Calculated properties

According to r2SCAN+rVV10, cubic TaN(100) covered by tetragonal TiAl(001) has a W_sep of 3.86 J/m^2, a shortest interatomic distance across the interface of 2.07 Å and a contact potential across the interface of 1.67 eV.
At the r2SCAN+rVV10 level, P63/mmc Ta2AlC(0001) on P6/mmm FeSn(0001) shows a W_sep of 4.85 J/m^2, a shortest interatomic distance across the interface of 2.55 Å and a contact potential across the interface of 0.380 eV.
At the r2SCAN+rVV10 level, Fm-3m Au(111) on P-3m1 SrMg2As2(10-11), fit 3 (remark: this method failed a lab check: work of separation) shows a W_sep of 1.18 J/m^2.
At the r2SCAN+rVV10 level, hexagonal AlN(10-10) covered by monoclinic MnPS3(001) shows a W_sep of 0.466 J/m^2, a shortest interatomic distance across the interface of 3.00 Å and an interface dipole potential step ΔV of -0.268 eV.
At the r2SCAN+rVV10 level, wurtzite-derived Zn2PN3(100) covered by α-Al(111) (remark: this method failed a lab check: work of separation) shows a W_sep of 1.60 J/m^2.
According to r2SCAN+rVV10, cubic GaAs(100) covered by tetragonal PbClF(001) has a W_sep of 0.495 J/m^2, a shortest interatomic distance across the interface of 2.81 Å and an interface dipole potential step ΔV of -0.179 eV.
According to r2SCAN+rVV10, C2/c PrNbO4(010) on P42/mnm TiO2(100) has a W_sep of 0.946 J/m^2, a shortest interatomic distance across the interface of 1.78 Å and an interface dipole potential step ΔV of -0.720 eV.
At the r2SCAN+rVV10 level, rhombohedral Bi2Te3(0001) covered by trigonal La2O3(0001) shows a W_sep of 0.288 J/m^2, a shortest interatomic distance across the interface of 3.24 Å and an interface dipole potential step ΔV of -0.0169 eV.
According to r2SCAN+rVV10, tetragonal ScVO4(100) covered by TiO2(110) [P4_2/mnm] has a W_sep of 0.998 J/m^2, a shortest interatomic distance across the interface of 2.02 Å and an interface dipole potential step ΔV of -0.123 eV.
At the r2SCAN+rVV10 level, orthorhombic FeSe2(010) covered by hexagonal Hf3Al3C5(0001) (remark: this method failed a lab check: work of separation) shows a W_sep of 2.03 J/m^2.
According to r2SCAN+rVV10, P-3m1 CaI2(0001) on P63mc PbI2(0001) [4H polytype] has a W_sep of 0.176 J/m^2, a shortest interatomic distance across the interface of 4.22 Å and an interface dipole potential step ΔV of -0.0875 eV.
According to r2SCAN+rVV10, Fm-3m ZrO2(110) on Pbcn BiVO4(010) has a W_sep of 1.21 J/m^2, a shortest interatomic distance across the interface of 2.10 Å and an interface dipole potential step ΔV of -0.602 eV.